We ran PBEsol ΔSCF on r2SCAN+rVV10 geometries on a surface Ni atom (bonded to 4 Si, and to C of the adsorbate; 0.1 Å above the adsorbate-free surface's top heavy atom) beside intact adsorbed CpH on clean (010)-oriented NiSi surface (Pnma convention, b shorter than a and c) (coverage 0.89 per nm²) (remark: its lab check passed, but had no case like this; the thin slab distorts; the surface is metastable, as it has a lower form) and found that its Ni 2p3/2 binding energy shift relative to the substrate peak is -0.78 eV.